First-principles data

SevenNet-l3i5 (machine-learned potential) gives Ti4S5O (space group C2) a ΔHf of -1.61 eV/atom. SevenNet-l3i5 (machine-learned potential) gives Cs2KRbAu2P2 (space group Pm) a ΔHf of -0.47 eV/atom. HSE06+D3 predicts that trigonal Hf1 Pt1 S1 Se3 (space group P3m1) (+3% isotropic strain within the (0001) plane) has a theoretical energy gap of 0.87 eV. evGW0@PBEsol predicts that Cs5RbAu2Br4 (space group C2) has a theoretical energy gap of 5.50 eV. r²SCAN+rVV10 gives monoclinic S4 Se1 Sn1 (space group P2/m) an average nearest-neighbor distance at the 6-coordinate Se site of 2.534 Å. MACE-MPA-0 (machine-learned potential) predicts that tetragonal Ag1 As1 O4 Zn1 (space group I-4) has a compression modulus of 51 GPa. HISS gives trigonal C1 N1 Si2 Zr4 (space group P-3m1) (same cell size and shape as Ti4Si2CN) a lowest Γ-point phonon frequency excluding acoustic modes (imaginary reported as negative) of 127.0 cm^-1. PBEsol+SOC gives tetragonal Cu2 Hg1 S4 Si1 (space group I-42m) (remark: doubtful: it includes the strain energy of another functional's geometry) a ΔHf of -0.44 eV/atom. CHGNet 0.3.0 (machine-learned potential) gives rhombohedral Al3 In1 N4 (space group R3m) (+2.4% isotropic strain within the (0001) plane) an energy relative to the unstrained structure of 11.67 meV per atom and a ⟨σ∥⟩ (tension positive) of 6.556 GPa. PBE0-1/3 gives In3Al2GaSb6 (space group P31m) (+1.5% biaxial strain in the (0001) plane, other dimensions held) a theoretical energy gap of 1.77 eV. r²SCAN predicts that cubic Bi1 Co4 In4 Sb3 (space group P-43m) (under uniaxial strain of +2% in the [110] direction) (remark: without LO-TO splitting) has a highest phonon wavenumber at q = 0 (without LO–TO splitting) of 195 cm^-1. rev-vdW-DF2 predicts that Po3TeCl4 (space group Cm) has a directional harmonic mean hole mass ⟨1/mh*⟩⁻¹ of 1.410 m₀.